Computed values

* BaHgAsH [P3m1, #156]: r2SCAN, harmonic mean force constant of Ba (r2SCAN) 62 N/m